[DFT-PBEsol] zinc-blende ZnSe, iron dopant on a zinc site, on 1 of 27 sublattice sites: net spin moment of the cell = 4 μB, largest spin moment on one atom = 3.195 μB